Calculated properties

- HfZr3CN3 in I4mm, O(N) defect (next to 1 Hf and 5 Zr), 8.33% O: GGA-PBEsol density of electronic states g(E) within roughly 0.4 eV on either side of the Fermi level 0.267 states/eV per atom
- Zr4Al2CN in P-3m1: r²SCAN density of electronic states g(E) within roughly 0.4 eV on either side of the Fermi level 0.351 states/eV per atom
- hafnium trialuminide (HfAl3) in C2/m, Al(Hf)^× defect, 32-atom cell: r²SCAN density of electronic states g(E) within roughly 0.4 eV on either side of the Fermi level 0.288 states/eV per atom
- double perovskite Ba2CoWO6: DFT-LDA (remark: doubtful) density of electronic states g(E) within roughly 0.4 eV on either side of the Fermi level 0.316 states/eV per atom, spin polarization near EF -92.09 %
- Li2Ga2AlGe in P1: SCAN density of electronic states g(E) within roughly 0.4 eV on either side of the Fermi level 0.246 states/eV per atom
- rock-salt vanadium monocarbide: GGA-PBEsol density of electronic states g(E) within roughly 0.4 eV on either side of the Fermi level 0.541 states/eV per atom
- NbWS2Se2, 2D slab: GGA-PBEsol (remark: doubtful) density of electronic states g(E) within roughly 0.4 eV on either side of the Fermi level 0.481 states/eV per atom
- Sc2Ni2Sn in P4/mbm, Sn(Ni)^× defect, 30-atom cell: r²SCAN density of electronic states g(E) within roughly 0.4 eV on either side of the Fermi level 0.557 states/eV per atom
- In2ScSbSe3Te3 in Imm2: rSCAN density of electronic states g(E) within roughly 0.4 eV on either side of the Fermi level 0.395 states/eV per atom
- TiNbAl6 in C2/m, Ti(Al)^× defect (next to 8 Al, 3 Nb and 1 Ti), 24-atom cell: r²SCAN density of electronic states g(E) within roughly 0.4 eV on either side of the Fermi level 0.331 states/eV per atom
- rutile chromium dioxide in P42/mnm: GGA-PBEsol density of electronic states g(E) within roughly 0.4 eV on either side of the Fermi level 0.329 states/eV per atom, maximum spin magnetic moment on a single atom 1.716 Bohr magnetons
- calcium diazenide (CaN2) in I4/mmm, C(N) defect, 1 in 16: r²SCAN density of electronic states g(E) within roughly 0.4 eV on either side of the Fermi level 0.435 states/eV per atom
- Ge3Sb2Se6 in R3m, Si(Sb) defect (site 2 of 2), 16.7% Si: optB88-vdW density of electronic states g(E) within roughly 0.4 eV on either side of the Fermi level 0.147 states/eV per atom
- NbSSe, 2D slab: GGA-PBE (remark: doubtful) density of electronic states g(E) within roughly 0.4 eV on either side of the Fermi level 0.648 states/eV per atom
- WHf3Se8 in Pmm2, S(Se) defect (site 2 of 4), 1 in 16: optB88-vdW density of electronic states g(E) within roughly 0.4 eV on either side of the Fermi level 0.404 states/eV per atom
- Pb4Si4C5Ge3 in Pm: r²SCAN density of electronic states g(E) within roughly 0.4 eV on either side of the Fermi level 0.190 states/eV per atom
- PbSiGe2 in R3m, H(i)^× defect, 28-atom cell: GGA-PBE density of electronic states g(E) within roughly 0.4 eV on either side of the Fermi level 0.228 states/eV per atom
- NbTaC2 in P4/mmm: PW91 density of electronic states g(E) within roughly 0.4 eV on either side of the Fermi level 0.350 states/eV per atom
- Re2C in P63/mmc, H(i)^× defect, 24-atom cell: r²SCAN density of electronic states g(E) within roughly 0.4 eV on either side of the Fermi level 0.230 states/eV per atom
- Ca2NiH4 in Cmmm, Pb(Ca) defect, 1 in 8: GGA-PBEsol density of electronic states g(E) within roughly 0.4 eV on either side of the Fermi level 0.286 states/eV per atom
- TaMoTe4 in P-6m2: rev-vdW-DF2 density of electronic states g(E) within roughly 0.4 eV on either side of the Fermi level 0.444 states/eV per atom
- NbWSe4 in P-6m2, Sb(W) defect, 1 in 4: r²SCAN+rVV10 (remark: doubtful: the cells may differ in a second way, such as a distortion that only some of them made, so their differences needn't come from the stated change) density of electronic states g(E) within roughly 0.4 eV on either side of the Fermi level 0.465 states/eV per atom
- Be5Sc in P6/mmm: DFT-LDA density of electronic states g(E) within roughly 0.4 eV on either side of the Fermi level 0.273 states/eV per atom
- CaNiH3 in R-3m, Cd(Ca) defect, 1 in 7: GGA-PBEsol density of electronic states g(E) within roughly 0.4 eV on either side of the Fermi level 0.163 states/eV per atom